tetragonal PdSr3Ca (space group I4mm), fixed BaSr3Pd cell
functional: r2SCAN+SOC
near-Fermi-level density of states (DOS, window half-width ≈ 0.2 eV): 0.736 states/eV per atom

rhombohedral Al4NiCo2Ir (space group R-3m)
functional: HISS
near-Fermi-level density of states (DOS, window half-width ≈ 0.2 eV): 0.185 states/eV per atom
DOS spin polarization near EF: -3.28 %
max. atomic spin moment ms: 1.539 μB

trigonal Ge3S5Te (space group P3m1), fixed Hf3S5Te cell
functional: DFT-HSE06
near-Fermi-level density of states (DOS, window half-width ≈ 0.2 eV): 0.164 states/eV per atom

Co3Pd5 (space group P4/mmm), -3% biaxial strain in the (001) plane
functional: DFT (LDA)
near-Fermi-level density of states (DOS, window half-width ≈ 0.2 eV): 0.943 states/eV per atom
DOS spin polarization near EF: -62.03 %
max. atomic spin moment ms: 1.891 μB
magnetocrystalline anisotropy energy (positive for an easy axis): -0.010 meV atom⁻¹
magnetocrystalline anisotropy energy density (positive for an easy axis): -0.134 MJ/m³
orbital contribution to the magnetic moment of the most magnetic element: 0.088 μB